Simulation summary

| crystal | case | theory | remark | E_a relative to separately adsorbed reactants [eV] |
|---|---|---|---|---|
| protonation of adsorbed acac by HCOOH* to form Hacac* and HCOO* on Ir(111) | Hacac: acetylacetone (enol), acac: acetylacetonate | r2SCAN+rVV10//rev-vdW-DF2 | the same calculation in rev-vdW-DF2 missed its lab check | 0.07 |
| the reaction Ru(acac)2* + O* → Ru(CH3C(O)CHC(CH2)O)(acac)* + OH* on Ru(10-11) | acac: acetylacetonate | RPBE//rev-vdW-DF2 | - | 1.28 |
| reaction CH3CCH* + O* → CH3CC* + OH* on the Mo(321) surface | - | RPBE//rev-vdW-DF2 | - | 1.57 |
| reaction Al(N(CH3)2)2* + TiCpCl3* → Al(N(CH3)2)2Cl* + TiCpCl2* on Al-terminated Al3Ti(110) | - | rev-vdW-DF2 | this method missed its lab check | 0.01 |
| reaction RhCl(CO)2* + B* → Rh(CO)2* + BCl* on the Rh(211) surface | - | rev-vdW-DF2 | this method missed its lab check; a lower path, on which other bonds change too, may exist; the barrier may be too low, as DFT didn't follow the whole path | 1.23 |
| elementary step TiF4* + AlCl3* → AlCl3F* + TiF3* on the Al-terminated (110) surface of γ-TiAl | - | r2SCAN+rVV10//rev-vdW-DF2 | the same calculation in rev-vdW-DF2 missed its lab check; the slab's lower magnetic state isn't used | 0.92 |
| WCl5_ads + AlH2_ads → WCl4_ads + AlH2Cl_ads over W(110) | - | RPBE//rev-vdW-DF2 | the barrier may be far too high, as the path may not begin at the reactant's lowest pose; only an estimate, as no saddle converged | 0.87 |